First-principles data

orthorhombic Hf2Nb2C3N in Pmmm by LDA -> E_f -1.09 eV/atom
monoclinic Cs2CaCd2S4 in C2/m by B1WC -> computed Eg (direct) 2.943 eV
orthorhombic TiV2Mo9 in Immm by LDA -> near-Fermi-level density of states (DOS, window half-width ≈ 0.4 eV) 0.618 states/eV per atom
rhombohedral Pb3SnS4 in R-3m, +1.2% isotropic strain within the (0001) plane by SevenNet-0 (machine-learned potential) -> energy relative to the unstrained structure 1.425 meV/atom, average in-plane stress (tensile positive) 0.723 GPa
BeO in F-43m by r2SCAN -> lattice parameter a 3.796 Å, theoretical density 3.037 g/cm^3, mean nearest-neighbour distance 1.644 Å, average distance d_avg from O to the 4 nearest atoms 1.644 Å [lab value: BeO (P63mc): density 3.025 g/cm³ (given as relative density)]
rhombohedral ZnBiAsSe in R3m by PET-OMat-S (machine-learned potential) -> V/N 30.7 A^3/atom
BaFeTeO6 in P312 by SevenNet-l3i5 (machine-learned potential) (remark: without LO-TO splitting) -> highest optical phonon frequency at Γ 624 cm-1
trigonal Ga7AlN4P4 in P3m1 by PET-OMat-S (machine-learned potential) -> incompressibility 101 GPa
tetragonal SrMgPtGe2 in I-4m2, +1.5% isotropic strain within the (001) plane by HSE12 -> wavenumber of the lowest-lying optical phonon at the Brillouin zone centre (negative if imaginary) 68.30 cm-1
chalcopyrite CdSnSb2, -1.2% isotropic strain within the (100) plane by r2SCAN -> wavenumber of the lowest-lying optical phonon at the Brillouin zone centre (negative if imaginary) 33.24 cm-1
tetragonal InGa4P3As2 in I-4m2 by vdW-DF3-opt1 -> computed Eg (direct) 0.622 eV
W2MoC2Si in Cm by HSE06 (remark: doubtful: it includes the strain energy of another functional's geometry) -> E_f 0.14 eV/atom
tetragonal Ba2GeO4 in I4/mmm by PBEsol+D3 -> V/N 14.7 A^3/atom
orthorhombic CsRbLi2Zn2O4 in C222, uniaxial strain ∥ [001]: +2% by DSH -> computed energy gap 5.65 eV
trigonal Pd2CuAl3 in P-3m1 by r2SCAN (remark: without LO-TO splitting) -> highest optical phonon frequency at Γ 296 cm-1
Ti2GeSi in Amm2 by AM05 -> E_f -0.43 eV/atom